Simulation summary

We ran r²SCAN on NaBa₄B₁₀O₁₈ClF₂ (P2₁/c, No. 14) and found that its bulk modulus is 79 GPa. We ran r²SCAN on Ti₃PtC₂ (P6₃/mmc, No. 194) and found that its bulk modulus is 222 GPa. When Y₃PdSn₃ (C2/m, No. 12) is calculated with r²SCAN, the bulk modulus is 79 GPa. We ran r²SCAN on V₄Ni₂P₃ (Amm2, No. 38) and found that its bulk modulus is 193 GPa. As measured, AgGaSe2 (I-42d) has a bulk modulus of 54.8 GPa (chalcopyrite). When chalcopyrite AGSe (I-42d, No. 122) is calculated with r²SCAN, the bulk modulus is 57 GPa. We ran r2SCAN+U+rVV10 on Mn₃WO₆ (R3, No. 146) and found that its bulk modulus is 151 GPa. When Ta₂FeAl₃ (P6₃/mmc, No. 194) is calculated with r²SCAN, the bulk modulus is 172 GPa. When Tb₂Ta₃Si₄ (P2₁/c, No. 14) is calculated with r²SCAN, the bulk modulus is 158 GPa.